Computed values

crystal & system & theory & remark & energy of two hydroxyls relative to the intact molecule [eV] \\
\hline
one added water molecule (whole or as two hydroxyls) in amorphous Ga-Zn oxide (Ga:Zn = 2:1) & mean over sites beside voids & HSE06 & a learned potential made the glass; not checked against measurements, and a related check on crystals missed & -0.23 \\